Computed values

LAK predicts that cubic antiperovskite Ca3GeO (Pm-3m) (pressurized to 4 GPa) has a median energy of optical transitions of 2.373 eV.